First-principles data

MAX-phase Cr$_{2}$AlC, dilute P solute by DFT (r2SCAN) (remark: it replaces Al; with a chemical potential of -0.51 eV for the replaced atom) → heat of solution ΔH$_{sol}$ from the pure element -0.02 eV
ScCo$_{3}$C (space group Pm$\bar{3}$m), dilute Sr solute by DFT (r2SCAN) (remark: it replaces Sc; with a chemical potential of -0.83 eV for the replaced atom) → heat of solution ΔH$_{sol}$ from the pure element 2.16 eV
SrSn$_{3}$ (space group R$\bar{3}$m), dilute Pd solute by DFT (r2SCAN) (remark: it replaces Sn; with a chemical potential of 0.0 eV for the replaced atom) → heat of solution ΔH$_{sol}$ from the pure element -0.44 eV
D019 Ni$_{3}$In, dilute Ta solute by DFT (r2SCAN) (remark: it replaces In; with a chemical potential of -0.44 eV for the replaced atom) → heat of solution ΔH$_{sol}$ from the pure element -1.52 eV
In$_{4}$As$_{3}$Se (space group I$\bar{4}$2m), dilute Cu solute by r2SCAN+rVV10 (remark: it replaces In; with a chemical potential of -0.58 eV for the replaced atom) → heat of solution ΔH$_{sol}$ from the pure element -1.39 eV
rock-salt ScS (space group Fm$\bar{3}$m), dilute Sn solute by DFT (r2SCAN) (remark: it replaces S; with a chemical potential of -4.1 eV for the replaced atom) → heat of solution ΔH$_{sol}$ from the pure element -0.43 eV
rhombohedral MoB$_{2}$, dilute Ag solute by DFT (r2SCAN) (remark: it replaces Mo; with a chemical potential of -1.35 eV for the replaced atom) → heat of solution ΔH$_{sol}$ from the pure element 2.66 eV
tetragonal MoB, dilute Al solute by DFT (r2SCAN) (remark: it replaces Mo; with a chemical potential of -0.75 eV for the replaced atom) → heat of solution ΔH$_{sol}$ from the pure element 0.34 eV
Ni$_{2}$B (space group I4/mcm), dilute Al solute by DFT (r2SCAN) (remark: it replaces Ni; with a chemical potential of -0.31 eV for the replaced atom) → heat of solution ΔH$_{sol}$ from the pure element -0.96 eV
rock-salt NbN, dilute P solute by DFT (r2SCAN) (remark: it replaces N; with a chemical potential of -1.78 eV for the replaced atom) → heat of solution ΔH$_{sol}$ from the pure element 1.04 eV
CaAu3Ga (space group Pa-3), dilute Al solute by DFT (r2SCAN) (remark: it replaces Ga; with a chemical potential of -0.59 eV for the replaced atom) → heat of solution ΔH$_{sol}$ from the pure element -0.85 eV
NiB (space group Cmcm), dilute Al solute by DFT (r2SCAN) (remark: it replaces Ni; with a chemical potential of -0.49 eV for the replaced atom) → heat of solution ΔH$_{sol}$ from the pure element 0.91 eV
Mo3Pd2N (space group P4132), dilute Si solute by DFT (r2SCAN) (remark: it replaces Pd; with a chemical potential of -0.17 eV for the replaced atom) → heat of solution ΔH$_{sol}$ from the pure element -1.58 eV
WFeB (space group Pnma), dilute Si solute by DFT (r2SCAN) (remark: it replaces B; with a chemical potential of -0.95 eV for the replaced atom) → heat of solution ΔH$_{sol}$ from the pure element 0.11 eV
ZrPtSi (space group Pnma), dilute Ga solute by DFT (r2SCAN) (remark: it replaces Si; with a chemical potential of -1.29 eV for the replaced atom) → heat of solution ΔH$_{sol}$ from the pure element -0.64 eV
L12-ordered NiPt$_{3}$, dilute Al solute by DFT (r2SCAN) (remark: it replaces Ni; with a chemical potential of -0.31 eV for the replaced atom) → heat of solution ΔH$_{sol}$ from the pure element -2.70 eV
MnCu$_{3}$ (space group Pm$\bar{3}$m), dilute Si solute by DFT (r2SCAN) (remark: it replaces Cu; with a chemical potential of 0.0 eV for the replaced atom) → heat of solution ΔH$_{sol}$ from the pure element -0.53 eV
Pd2Si (space group P-62m), dilute Mo solute by DFT (r2SCAN) (remark: it replaces Pd; with a chemical potential of -1.02 eV for the replaced atom) → heat of solution ΔH$_{sol}$ from the pure element 0.70 eV
BaAs$_{3}$ (space group C2/m), dilute Mn solute by r2SCAN+rVV10 (remark: it replaces As; with a chemical potential of -0.2 eV for the replaced atom) → heat of solution ΔH$_{sol}$ from the pure element 0.48 eV
U$_{2}$Co$_{21}$B$_{6}$ (space group Fm$\bar{3}$m), dilute Te solute by DFT (r2SCAN) (remark: it replaces U; with a chemical potential of -0.98 eV for the replaced atom) → heat of solution ΔH$_{sol}$ from the pure element 0.99 eV
Zr$_{2}$Ga$_{3}$ (space group Fdd2), dilute Bi solute by DFT (r2SCAN) (remark: it replaces Ga; with a chemical potential of -0.53 eV for the replaced atom) → heat of solution ΔH$_{sol}$ from the pure element 0.80 eV
B2 MnNi (space group Pm-3m), dilute La solute by DFT (r2SCAN) (remark: it replaces Mn; with a chemical potential of -0.47 eV for the replaced atom) → heat of solution ΔH$_{sol}$ from the pure element 2.22 eV
RuO2 (space group P42/mnm), dilute Ga solute by DFT (r2SCAN) (remark: it replaces Ru; with a chemical potential of -1.38 eV for the replaced atom) → heat of solution ΔH$_{sol}$ from the pure element -2.90 eV
Ta$_{3}$B$_{2}$ (space group P4/mbm), dilute Au solute by DFT (r2SCAN) (remark: it replaces Ta; with a chemical potential of -0.17 eV for the replaced atom) → heat of solution ΔH$_{sol}$ from the pure element 1.70 eV